Computed values

[DFT (r2SCAN)] BaMgAuSi2 (I-4m2): ρ = 6.278 g/cm³, avg. NN distance rNN = 2.734 Å, lattice constant a = 4.497 Å, lattice parameter c = 10.85 Å, Ba-site bond length averaged over the 16 nearest neighbours = 3.464 Å